First-principles data

We ran r²SCAN on rhombohedral K$_2$BaSnI$_6$ (R3, #146) (-1.6% uniaxial deformation along [11$\bar{2}$0]) and found that its elastic strain energy is 0.366 meV atom⁻¹ and its uniaxial stress (+ tensile, − compressive) is -0.145 GPa.